{"compound": "M-type lutetium tantalate", "space_group": "No. 15", "system": "point defect Pb_Lu, 1 out of 4", "method": "DFT-PBEsol", "calculated largest eigenvalue gap in the neighborhood of the Fermi level [eV]": 2.390, "calculated energy separation between the highest filled and lowest empty states [eV]": 0.000}
{"compound": "infinite-layer CaCuO2", "system": "point defect Te_Ca, 1 out of 8", "method": "OFR2", "remark": "doubtful: it includes the strain energy of another functional's geometry", "energy of substitution [eV]": 5.86}
{"compound": "Cu2GeS3 (copper germanium sulfide)", "space_group": "No. 44", "system": "point defect Bi_Ge, 1 out of 5", "method": "r2SCAN+D3(BJ)-ATM", "DOS near E_F (about ±0.4 eV) [states/eV per atom]": 0.298}
{"compound": "MgAl2B6", "space_group": "No. 191", "method": "DFT-HSE06", "remark": "doubtful: it includes the strain energy of another functional's geometry", "formation energy per atom [eV per atom]": -0.12}